DFT results

sinoite (Si<sub>2</sub>N<sub>2</sub>O), F<sub>O</sub>–O<sub>N</sub> center, charge -2, atom: Si with 1 O at 1.76 Å, 1 F at 1.81 Å, 2 N at 1.94 to 1.97 Å and 2 Si at 2.38 to 2.40 Å, 1.2 Å from the defect by HSE06 ΔSCF on r2SCAN geometries (remark: such values missed their lab check; the frozen core may make Si's shifts 10 to 20% too large) => ΔE<sub>B</sub>(Si 2p) relative to the perfect crystal -2.33 eV
Si(100)-(2×1):F with one F on each dimer atom, etch step (*Si)2(*SiF)Si• + IF5(g) → (*Si)2(*SiF)SiF + IF4(g) (the dangling bond taking F from IF5), surface unit cell of 1.18 nm² by HSE06-D3(BJ)//r2SCAN+rVV10 with a ωB97M-V cluster correction (remark: r2SCAN+rVV10 missed its lab check on barriers; semilocal DFT tends to lower or remove radicals' barriers) => activation energy E<sub>a</sub>, referenced to the adsorbed state 0.52 eV, E<sub>TS</sub> relative to the separated reactants 0.01 eV, backward barrier from the adsorbed product state 2.21 eV, maximum energy climb along the path through desorption, from any state to a later one 0.52 eV
Ge(100)-(2×1), with one OH and one H on each dimer, and every OH on the same side of the row, band of the rock of CH3 bonded to N (the lower in wavenumber of 2 such; 3 modes per cell) at the reacting site after the step O-H* + Hf(NEtMe)4 → O-Hf(NEtMe)3* + HNEtMe, 1.3 nm² cell by r2SCAN+rVV10 (remark: the product may have lower forms) => ω<sub>harm</sub> (lowest mode of the band) 1107 cm^-1, harmonic wavenumber of the highest mode in the band 1128 cm^-1
Me2NH on bare Ru(0001), adsorbed without dissociation, 0.99/nm² by r2SCAN+rVV10 => adsorbate net charge from Bader analysis 0.10 e, Δφ upon adsorption -1.09 eV
clean (0001) facet of Co, reaction Hf(NMe2)4 → C8H23HfN4* + H* (by C-H scission; Hf(NMe2)4 = tetrakis(dimethylamido)hafnium) at a full inhibitor layer of (dimethylamino)trimethylsilane (bound by SiMe3(NMe2) → SiC5H14N* + ½ H2; 2.0 per nm²), less one molecule per cell,, 1.47 nm² supercell, gas pressure 10 Pa by transition-state theory on optB88-vdW//r2SCAN+rVV10 (remark: not checked against measurements; an unconfirmed saddle; assumes that the H is carried off; with estimated vibrations) => log10 of the net turnover frequency in s⁻¹ at 150 °C, neglecting competing reactions 1.8, log10 of the net turnover frequency in s⁻¹ at 250 °C, neglecting competing reactions 0.6, log10 of the net turnover frequency in s⁻¹ at 350 °C, neglecting competing reactions -0.3
CH<sub>3</sub>CH<sub>2</sub>I/Rh(111) by r2SCAN+rVV10//rev-vdW-DF2 (remark: the same calculation in rev-vdW-DF2 missed its lab check; the slab's lower magnetic state isn't used) => adsorption energy (negative values indicate binding) -1.57 eV, formation energy E<sub>f</sub> with respect to gaseous CH<sub>4</sub>, HI and H<sub>2</sub> -0.18 eV
hydroxylated (-111) surface of monoclinic HfO<sub>2</sub> with 2.3 terminal OH/nm² and 2.3 bridging OH/nm², band of the bend of OH bonded to Hf (one mode per cell) at the reacting site before the step O-H* + HfCl4 → O-HfCl3* + HCl, 1.3 nm² supercell by rev-vdW-DF2 (remark: not checked against measurements) => absolute IR intensity A per cell (E-field perpendicular to the surface) 23 km/mol
TaN (space group P-6m2), point defect H<sub>i</sub>, H at its preferred site, with 3 Ta and 6 N in its coordination shell by r2SCAN meta-GGA => minimum H-Ta distance 1.77 angstrom, minimum H-N distance 2.25 angstrom, separation of the hydrogen atom from the closest ideal H-neighboring tantalum lattice site 1.70 angstrom
amorphous Nb<sub>2</sub>O<sub>5</sub> network, one H2 molecule by transition-state theory on rev-vdW-DF2 on r2SCAN+rVV10 geometries (remark: not checked against measurements; a learned potential made the glass; uncertain by an order of magnitude or more; a real film may be far more permeable) => log10 permeability in mol/(m s Pa) at 25 °C (dilute-gas limit, median of 5 cells) -27.9, log10 permeability in mol/(m s Pa) at 200 °C (dilute-gas limit, median of 5 cells) -22.4, log10 permeability in mol/(m s Pa) at 400 °C (dilute-gas limit, median of 5 cells) -19.7
CuAl (space group C2/m), (100) surface, outer planes as cut: Cu/Cu/Al/Al at depths of 0.0/0.2/1.0/1.3 Å, axes: 12.1 × 4.1 × 6.9 Å by rev-vdW-DF2 (remark: not checked against measurements) => electron work function 4.40 eV
a Si dangling bond (backed by two Si and one O) near the interface of HfO2/SiO2 on Si(001) (model 2), 0.5 Å into the Si from interface 1, the upper (001) face of Si against SiO2, total charge +1, reaction: Si-H + H in a bond of the channel → bare Si + H2 by HSE06 hybrid DFT (remark: one path at one site in one model; this method missed its lab check) => forward reaction barrier 1.18 eV, E<sub>a</sub>,rev 0.76 eV, energy change of the reaction (products minus reactants) 0.42 eV
gas-phase dissociation 1-C4F8 → CF3CF2CFCF + F, parent molecule: octafluoro-1-butene by PBE0-D3(BJ)//ωB97X-D3(BJ) (remark: not checked against measurements) => BDE at 0 K 5.33 eV
In-substituted m-phase ZrO<sub>2</sub> (P21/c) with an In cation fraction of 6.25% and a compensating O-vacancy fraction of 1.56%, in-plane lattice fixed to the polar phase's (111) plane at +2% biaxial strain, most stable orientation of this phase, one Zr<sub>30</sub>In<sub>2</sub>O<sub>63</sub> special quasirandom structure by DFT-LDA (remark: not checked against measurements) => smallest of the three pseudocubic lattice parameters 4.933 angstrom, median of the three pseudocubic lattice parameters 5.087 angstrom, longest pseudocubic lattice parameter 5.296 angstrom
the reactant complex of the gas-phase protolysis InF3 + HCOOH → In(HCOO)F2 + HF, singlet by ωB97X-D3(BJ) => r(H–F) for the bond made in the reaction 1.45 angstrom, bond order (Mayer) of the H–F bond formed on going from reactants to products 0.20
single Au atom on unsupported pristine monolayer hexagonal BN at 4% equibiaxial tensile strain, at the top of the penetration barrier by r2SCAN+rVV10 => structural deformation energy of the sheet 10.34 eV
the reaction Ru(cyclo[CH2CHCHCHCHCH])(CO)3* → Ru(CO)3* + cyclo[CH2CHCHCHCHCH]* on Ru/Si-terminated CsCl-type RuSi(110) by optB88-vdW//rev-vdW-DF2 (remark: this method puts whole depositions too far uphill) => ΔE of reaction with adsorbates at infinite separation -0.68 eV
w-AlN:Cr with Cr at 8.33% of cation sites, relaxed lattice parameters and positions (zero stress), one Al<sub>44</sub>Cr<sub>4</sub>N<sub>48</sub> SQS, no configurational averaging by r2SCAN+rVV10 (remark: not checked against measurements) => a lattice parameter 3.126 angstrom, cell parameter c 4.953 angstrom
TiN(100) (clean surface), reaction SiMe3(NEt2) → C7H18NSi* + H* (by C-H scission, on the surface's metal atoms; SiMe3(NEt2) = (diethylamino)trimethylsilane), 1.16 nm² surface unit cell by r2SCAN+rVV10 => C–H separation at the saddle point for the bond that breaks 1.67 angstrom, lower bound on the magnitude of the imaginary vibrational frequency at the transition state 933 cm^-1, ZPE correction to the transition-state energy, relative to the separated reactants -0.16 eV
interstitially incorporated Rh in amorphous Si<sub>3</sub>N<sub>4</sub>, charge state -1, E<sub>F</sub> at midgap, averaged over the lowest-energy site of each cell by HSE06 on r2SCAN geometries (remark: not checked against measurements; a learned potential made the glass; the guest binds to a flaw of the glass in some cells) => dissolution energy with respect to a free Rh atom -3.23 eV
tetragonal GeO<sub>2</sub>, point defect H<sub>i</sub>, defect charge +1, Cs point symmetry by HSE06 at r2SCAN's lattice => d(H–O) at the defect 0.985 angstrom, d(H···O) from the defect H to the closest acceptor it faces 1.937 angstrom
reaction Ir(EtCp)(chd)(g) + 9/2 CH3CH(CH3)OH(g) → Ir(s) + 9/2 CH3C(CH3)O(g) + 13/2 C2H4(g), chd: 1,3-cyclohexadiene by rev-vdW-DF2 (remark: this method missed its lab check, putting depositions too far uphill) => electronic energy of reaction 4.42 eV, reaction Gibbs energy at 200 °C with all gaseous species at partial pressures of 1 bar -1.15 eV, reaction Gibbs energy at 300 °C with all gaseous species at partial pressures of 1 bar -2.16 eV, reaction Gibbs energy at 400 °C with all gaseous species at partial pressures of 1 bar -3.17 eV
amorphous In-Ga-Zn oxide (In:Ga:Zn = 3:1:2), In atom (bonded to 6 O; to 5 O without the defect; 2.59 Å from the defect) at interstitial H (charge -1; as a hydroxyl; nearest metals In at 2.6 Å, In at 2.6 Å, Ga at 2.7 Å, Zn at 2.8 Å and In at 3.1 Å) by r2SCAN meta-GGA (remark: not checked against measurements; a learned potential made the glass; it may ionize in a larger cell; metals trap two of the electrons, and in HSE06 such forms are almost never as stable as charge +1; without the cell's charged background, about 0.2 eV higher per unit of positive charge; with the core hole its sign may differ) => initial-state In 1s core-level binding energy shift relative to the In average in the defect-free film 0.41 eV, initial-state contribution to the In 1s binding energy shift, referenced to the same atom with no defect present -0.36 eV
gaseous CFBr, name: bromofluoromethylene by B2GP-PLYP-D3(BJ)//ωB97X-D3(BJ) (remark: not checked against measurements) => vertical electron affinity (VEA) 0.85 eV, electron affinity E(optimized neutral) − E(optimized anion) 1.36 eV, anion VDE 1.93 eV
Mg2Ga (space group P-62c), r2SCAN structure by HSE06 + Boltzmann transport with a constant mean free path (remark: the same calculation in r2SCAN missed its lab check) => ordinary R<sub>H</sub> (B ∥ a, B → 0, 295 K) -0.132 ×10⁻¹⁰ m³/C, low-field ordinary Hall coeff. (295 K, B ∥ c, n-type negative) 2.25 ×10⁻¹⁰ m³/C, orientationally averaged weak-field ordinary Hall coefficient at 295 K 0.661 ×10⁻¹⁰ m³/C
cleavage of the Si–Si bond in the Si cluster model SiH<sub>2</sub>F-SiH<sub>3</sub> by aqueous F⁻, 3 additional explicit water molecules, 1 M etchant, associative mechanism by PBE0-D3(BJ)/SMD//B3LYP-D4 (remark: this method missed its lab check; rough, as its top isn't a saddle) => Gibbs energy of activation at 25 °C taken as the largest increase from the reactants or any preceding minimum 75.4 kJ/mol, log10(k<sub>Eyring</sub>/s⁻¹) per bond at 25 °C with 1 mol/L etchant -0.4
Ag6 cluster on Cu(100), minimum-energy configuration found, non-reacted with the surface by DFT (PBEsol) (remark: the same calculation in r2SCAN+rVV10 missed its lab check; a larger cell may hold a lower, longer shape) => E<sub>b</sub> = [n E<sub>adatom</sub>/slab − E<sub>cluster</sub>/slab − (n − 1) E<sub>slab</sub>]/n 0.23 eV, E<sub>detach</sub> (one atom to an isolated adatom) 0.33 eV, energy per metal atom referenced to the bulk phase of the metal 0.09 eV, average binding energy per atom of the supported cluster, free-atom reference (positive = bound) 3.00 eV, energy cost of dividing into two surface-bound clusters with 4 and 2 atoms 0.33 eV, energy cost of dividing into two surface-bound clusters with 3 and 3 atoms 0.35 eV
gaseous SiF4(thf), name: tetrafluoro(tetrahydrofuran)silicon by r2SCAN-D4//ωB97X-D3(BJ) (remark: not checked against measurements; the ion is at best metastable) => VDE of the anionic complex of weakly interacting fragments 2.67 eV
amorphous GaZnO_x (Ga/Zn = 1/1), Zn atom (neighbours O at 1.93, 2.00 and 2.03 Å; H at 1.60 Å; nearest metal Ga at 2.90 Å; 1.6 Å from the defect) at interstitial H (charge -1; as H on metal; nearest metals Zn at 1.6 Å, Zn at 1.9 Å, Ga at 2.2 Å, Ga at 3.0 Å and Ga at 3.1 Å) by r2SCAN ΔSCF (remark: not checked against measurements; a learned potential made the glass; usually not the lowest form at this charge; without the cell's charged background, about 0.2 eV higher per unit of positive charge) => Zn 2p BE shift vs. mean Zn BE of the defect-free film -0.02 eV
wurtzite AlN with Mg on 8.33% of the cation sites and V on 4.17% of the cation sites, stress-free, one quasi-random Al42Mg4V2N48 cell by r2SCAN+rVV10 => mean BEC of Al perpendicular to c 2.58 e, mean Z*<sub>∥</sub>(Al), parallel to c 2.73 e, mean BEC of Mg perpendicular to c 1.86 e, mean Z*<sub>∥</sub>(Mg), parallel to c 1.99 e, mean BEC of V perpendicular to c 2.99 e, mean Z*<sub>∥</sub>(V), parallel to c 3.55 e
alpha-quartz SiO<sub>2</sub>, Zr<sub>Si</sub>–H<sub>i</sub> center, charge 0, spin 1/2, about C1 symmetry, nucleus: O with 2 Si at 1.61 to 1.62 Å, 3.47 Å from the atom with the most spin by HSE06 hybrid DFT (remark: this charge is never the stable one) => local p-channel spin population (PAW-sphere projection) 0.008 electrons
ligand dissociation step Al[MeC(NiPr)2]Cl2* → AlCl2* + MeC(NiPr)2* on the Al/Co-terminated (110) facet of CoAl, iPr-amd: N,N'-diisopropylacetamidinate by RPBE//rev-vdW-DF2 (remark: the program warned about an electronic state; the reactant is unbound in this method, so this means little) => forward barrier E<sub>a</sub>,fwd, referenced to the adsorbed reactant 0.03 eV
Ti(0001) with 7.6 F per nm² on its terrace, etch step *TiF + *F → TiF2(g) (the Ti is an adatom, and takes F from the terrace), 1.19 nm² cell by rev-vdW-DF2//r2SCAN+rVV10 (remark: not checked against measurements; its electronic state is in doubt; r2SCAN+rVV10's magnetism here may be an artefact; the initial surface has a lower form; the open-shell product is less sure) => maximum energy climb along the path through desorption, from any state to a later one 4.29 eV